rev-vdW-DF2 on r2SCAN+rVV10 geometries predicts that a single CO molecule on a pristine freestanding hexagonal SiO₂ bilayer (remark: r2SCAN+rVV10 missed its lab check on the few such cases measured) has an E(physisorbed system) − E(clean surface) − E(free adsorbate) of -0.105 eV and an energy at the minimum within the aperture relative to the separated gas and sheet of 0.092 eV.
rev-vdW-DF2//r2SCAN+rVV10 predicts that the reaction GaCH3(g) → GaCH3* (adsorption of a growth species) on clean AlN (101̄0) (1.23 nm² surface cell) (remark: not checked against measurements) has an adsorption energy E(surface + adsorbate) − E(surface) − E(free adsorbate) of -2.14 eV.
ωB97M-V//r2SCAN+rVV10 gives adsorbed AlCl₃ on clean anatase-TiO₂(101) (molecular adsorption, coverage 0.86 nm⁻²) (remark: not checked against measurements) an E(adsorbate/surface) − E(surface) − ½E(Al₂Cl₆) of -2.05 eV.
r2SCAN+rVV10 gives clean Si-Co-Si trilayer-terminated CoSi₂(111) with adsorbed AlCl₃ (molecular adsorption, coverage 0.91 nm⁻²) (remark: not checked against measurements) an E(adsorbate/surface) − E(surface) − ½E(Al₂Cl₆) of -1.10 eV.